Task: estimate the r2SCAN result for ordered Si₀.₅Ge₀.₅ (space group P3̄m1) (+3.6% [0001] uniaxial strain, lateral dimensions fixed).
Answer: mean distance to the nearest neighbour 2.417 Å, shortest distance from Ge to its first shell of neighbours 2.439 Å and longest distance from Ge to its first shell of neighbours 2.479 Å

Q: What does PBEsol+D3(BJ) give for MgZnO2 (space group P4/mmm)?
A: The energy of mixing from MgO and ZnO in the Fm-3m structure is -7.326 meV/atom.

Q: What does LDA give for intermetallic NbRuRhAl (space group P4mm)?
A: The density of states within about 0.2 eV of the Fermi level is 0.654 states/eV per atom and the mean Fermi velocity is 3.959 10⁵ m/s.

Q: What does LDA give for BPSe₄ (space group I4̄)?
A: The lowest optical phonon at the zone centre (negative if imaginary) is 72.48 cm⁻¹.